With GGA-PBE, we obtain for CdInAlO4 in Imma (remark: doubtful) a directional harmonic mean hole mass ⟨1/m<sub>h</sub>*⟩⁻¹ of 1.408 m_e.